With rev-vdW-DF2, we obtain for a 2D slab of rhombohedral TiFeCl6 (R3) (1 layer) a largest local magnetic moment (spin contribution) of 3.558 Bohr magnetons.